Task: estimate the DFT-r2SCAN result for CaIn2Ir [No. 62].
Answer: E_surf for the lowest-energy termination of the most easily formed face 0.85 J m⁻² and Ir fraction of the lowest-energy surface in top view 16 %

Q: What does DFT-r2SCAN give for Sr2La2CuO2N2 [I4/mmm]?
A: The E_surf for the lowest-energy termination of the most easily formed face is 0.51 J m⁻².

Task: estimate the DFT-r2SCAN result for IrPr2Zr [No. 129] (element: Ir).
Answer: E_surf for the lowest-energy termination of the most easily formed face 0.74 J m⁻², work function ϕ of the energetically favoured termination of the easiest-to-form crystal face 2.83 eV and Ir fraction of the lowest-energy surface in top view 0.00 %

Task: estimate the DFT-r2SCAN result for AgCuNb [No. 67].
Answer: E_surf for the lowest-energy termination of the most easily formed face 0.81 J m⁻² and work function ϕ of the energetically favoured termination of the easiest-to-form crystal face 4.21 eV

Q: What does DFT-r2SCAN give for BaHf12C3N12 [C2/m]?
A: The E_surf for the lowest-energy termination of the most easily formed face is 0.37 J m⁻² and the work function ϕ of the energetically favoured termination of the easiest-to-form crystal face is 2.55 eV.

Q: What does DFT-PBEsol give for Nb3Sc2Sr5Te5 [No. 139]?
A: The E_surf for the lowest-energy termination of the most easily formed face is 0.33 J m⁻² and the work function ϕ of the energetically favoured termination of the easiest-to-form crystal face is 2.92 eV.

Q: What does DFT-r2SCAN give for Cs2Hf4Sb4ON [P4/mmm]?
A: The E_surf for the lowest-energy termination of the most easily formed face is 0.13 J m⁻² and the work function ϕ of the energetically favoured termination of the easiest-to-form crystal face is 1.75 eV.

Task: estimate the r2SCAN+rVV10 result for SrY6ThON7 [P4/mmm].
Answer: E_surf for the lowest-energy termination of the most easily formed face 0.46 J m⁻²